DFT results

We ran r2SCAN on the zirconium disilicide(0 6 1) surface (space group Cmcm) and found that its surface formation energy is 1.5 J/m².